Calculated properties

At the PBEsol level, a sheet of HfSe2 shows a CBM depth below vacuum of 5.03 eV.
At the r2SCAN level, a two-dimensional (2D) nanosheet of BrINi (strained +2% along both in-plane axes) (remark: doubtful) shows a CBM depth below vacuum of 4.38 eV.
According to MS2, a two-dimensional (2D) nanosheet of SeTeZr (strained +2% along both in-plane axes) (remark: doubtful) has a CBM depth below vacuum of 4.85 eV.
At the HSEsol level, a two-dimensional (2D) nanosheet of PtS2Se2Sn (remark: doubtful) shows a CBM depth below vacuum of 4.88 eV.
According to PBEsol, a sheet of PbP has a CBM depth below vacuum of 4.73 eV.
At the PBE0@PBE level, a two-dimensional (2D) nanosheet of WSe2 (tungsten diselenide) shows a CBM depth below vacuum of 2.82 eV.
According to PBE, a sheet of MoS2 (+2.4% biaxial strain in its plane) has a CBM depth below vacuum of 4.65 eV.
According to HSE06@PBE, a sheet of Hf2N2IBr (remark: doubtful) has a CBM depth below vacuum of 3.93 eV.
At the r2SCAN level, a sheet of Ge5SnO6 (remark: doubtful) shows a CBM depth below vacuum of 2.65 eV.
According to PBEsol, a two-dimensional (2D) nanosheet of MoS3Se3W2 (remark: doubtful) has a CBM depth below vacuum of 4.20 eV.
At the LAK level, a two-dimensional (2D) nanosheet of MgAl2H8 (magnesium alanate) (strained +1.5% along both in-plane axes) shows a CBM depth below vacuum of 2.91 eV.
At the PBE+D3 level, a sheet of GaSe shows a CBM depth below vacuum of 3.92 eV.